Calculations on the gas-phase dissociation CH3CHF → CH3CF + H (parent molecule: 1-fluoroethyl radical) with PBE0-D3(BJ)//ωB97X-D3(BJ) (remark: not checked against measurements) yield a bond dissociation energy at 0 K of 3.91 eV. With r2SCAN-D4//ωB97X-D3(BJ), we obtain for AsO(OH) → AsO + OH (gas phase) (remark: not checked against measurements) a bond dissociation energy at 0 K of 3.90 eV. Calculations on the vapor-phase elimination of atomic I from SiHFClI to give SiHFCl with CCSD(T)//ωB97X-D3(BJ) (remark: not checked against measurements) yield a bond dissociation energy at 0 K of 3.22 eV. With B2GP-PLYP-D3(BJ)//ωB97X-D3(BJ), we obtain for the gas-phase dissociation IrMe(CO) → Ir(CO) + CH3 (remark: not checked against measurements) a bond dissociation energy at 0 K of 2.43 eV. Calculations on Te(CF3)Cl → TeCl + CF3 (gas phase) with ωB97M-V//ωB97X-D3(BJ) (remark: not checked against measurements) yield a bond dissociation energy at 0 K of 2.09 eV. With PBE0-D3(BJ)//ωB97X-D3(BJ), we obtain for the gas-phase dissociation SiCpMe3 → SiCpMe2 + CH3 (remark: not checked against measurements) a bond dissociation energy at 0 K of 3.77 eV. With r2SCAN-D4//ωB97X-D3(BJ), we obtain for the gas-phase dissociation Sn(tBu)(NMe2)3 → Sn(tBu)(NMe2)2 + NMe2 (remark: not checked against measurements) a bond dissociation energy at 0 K of 2.02 eV. Calculations on the gas-phase dissociation BF3(OMe2) → BF2(OMe2) + F with r2SCAN-D4//ωB97X-D3(BJ) (remark: not checked against measurements) yield a bond dissociation energy at 0 K of 7.22 eV. Calculations on the dissociation of gaseous ZrS into Zr and S atoms with ωB97M-V//ωB97X-D3(BJ) (remark: not checked against measurements; a ground state's spin is unsure; spin-contaminated; an atom's spin-orbit lowering may be too small) yield a bond dissociation energy at 0 K of 5.45 eV. Calculations on the gas-phase dissociation Ir(Me-amd) → Ir + Me-amd (Me-amd: N,N'-dimethylacetamidinato) with ωB97M-V//ωB97X-D3(BJ) (remark: not checked against measurements; includes a large, rough spin-orbit shift) yield a bond dissociation energy at 0 K of 2.92 eV. With CCSD(T)//ωB97X-D3(BJ), we obtain for the vapor-phase elimination of atomic F from BF2Br to give BFBr (remark: not checked against measurements) a bond dissociation energy at 0 K of 7.17 eV. Calculations on the gas-phase dissociation Rh(CO)(PMe3) → Rh(PMe3) + CO with PBE0-D3(BJ)//ωB97X-D3(BJ) (remark: not checked against measurements) yield a bond dissociation energy at 0 K of 1.90 eV. With ωB97M-V//ωB97X-D3(BJ), we obtain for the gas-phase dissociation GeMe(CF3) → GeMe + CF3 (remark: not checked against measurements) a bond dissociation energy at 0 K of 2.86 eV. Calculations on the gas-phase dissociation Hf(OtBu)4 → Hf(OtBu)3 + OtBu with ωB97M-V//ωB97X-D3(BJ) (remark: not checked against measurements) yield a bond dissociation energy at 0 K of 5.29 eV. Calculations on the dissociation of gaseous SiH into Si and H atoms with ωB97M-V//ωB97X-D3(BJ) (remark: not checked against measurements) yield a bond dissociation energy at 0 K of 3.10 eV. With PBE0-D3(BJ)//ωB97X-D3(BJ), we obtain for the gas-phase dissociation SnF2Cl → SnFCl + F (remark: not checked against measurements) a bond dissociation energy at 0 K of 2.72 eV.